DFT results

Q: What does RPBE on rescaled r2SCAN geometries give for TaC [Fm-3m, #225]?
A: The bulk N(E_F) is 0.321 states/(eV atom).